Calculated properties

## tetragonal Al2AsP (space group P-4m2)
r2SCAN results
Al RMS displacement per axis at 0 K: 0.051 angstrom
As RMS displacement per axis at 0 K: 0.040 angstrom
P RMS displacement per axis at 0 K: 0.048 angstrom

## monoclinic ZnSnAsP (space group Cc)
r2SCAN results
Zn RMS displacement per axis at 0 K: 0.047 angstrom
Sn RMS displacement per axis at 0 K: 0.038 angstrom
As RMS displacement per axis at 0 K: 0.041 angstrom
P RMS displacement per axis at 0 K: 0.049 angstrom

## orthorhombic Al5Sb3Te3 (space group Pmm2)
r²SCAN+rVV10 results
Al RMS displacement per axis at 0 K: 0.055 angstrom
Sb RMS displacement per axis at 0 K: 0.040 angstrom
Te RMS displacement per axis at 0 K: 0.043 angstrom